Within SevenNet-0 (machine-learned potential), Na3TiCo2O6 (#12) is found to have a Debye temperature (elastic) of 377.6 K.

Within PET-OMAD-S (machine-learned potential), Ga6AlAsSb6 (#44) is found to have a Debye temperature (elastic) of 249.7 K.

MgTl2Cl4 (#12) was studied in PBEsol, where its Debye temperature (elastic) equals 158.5 K.

Within PBEsol, ZrPdIn (P63/mmc) is found to have a Debye temperature (elastic) of 289.0 K.

SrGa2O4 (#11) was studied in r2SCAN, where its Debye temperature (elastic) equals 503.5 K.

MgIrAgAl (#216) was studied in PBEsol, where its Debye temperature (elastic) equals 295.2 K.

VIr2Zn (P4/mmm) was studied in PBEsol, where its Debye temperature (elastic) equals 362.2 K.

Within PET-OMAD-S (machine-learned potential), ordered Ga0.25Al0.75Sb (#6) is found to have a Debye temperature (elastic) of 259.8 K.

InAl5N4P2 (R3) was studied in PBEsol, where its Debye temperature (elastic) equals 509.2 K.

Within PBEsol, La2C (#123) is found to have a Debye temperature (elastic) of 256.3 K.

Within PBEsol, HfSn3Zr4O2 (Fmmm) is found to have a Debye temperature (elastic) of 316.6 K.

TiZn2Sn (P4/mmm) was studied in HSE06, where its Debye temperature (elastic) equals 375.6 K.

Ag2GaBS4 (#82) was studied in PBEsol, where its Debye temperature (elastic) equals 273.5 K.

AuCu2Zn (#123) was studied in HSE06, where its Debye temperature (elastic) equals 267.7 K.

Within PBEsol, SnCd4Se2Te3 (#160) is found to have a Debye temperature (elastic) of 213.5 K.

Within PBEsol, CsKS (#129) is found to have a Debye temperature (elastic) of 156.9 K.

Ti2V2CN3 (#44) was studied in PBEsol, where its Debye temperature (elastic) equals 921.7 K.

SnSi5 (#44) was studied in PET-OMAD-S (machine-learned potential), where its Debye temperature (elastic) equals 412.9 K.

Within PET-OMat-S (machine-learned potential), Cr2Ru3Ir3 (Fmmm) is found to have a Debye temperature (elastic) of 465.4 K.

Within PBEsol, LaNi2Ga (#166) is found to have a Debye temperature (elastic) of 273.1 K.

Within HSE06, Ti2NbAl3 (#65) is found to have a Debye temperature (elastic) of 557.5 K.

Within MACE-MPA-0 (machine-learned potential), In2AlGaSe6 (#1) is found to have a Debye temperature (elastic) of 194.8 K.

PdRh2 (#139) was studied in HSE06, where its Debye temperature (elastic) equals 395.8 K.

Experimentally, GeTe (trigonal, distorted NaCl, R3m) has a Debye temperature of 205 K (calorimetric, 3-D Debye fit to heat capacity, 50 K to room temperature). Within PBEsol, GeTe (#194) is found to have a Debye temperature (elastic) of 230.1 K.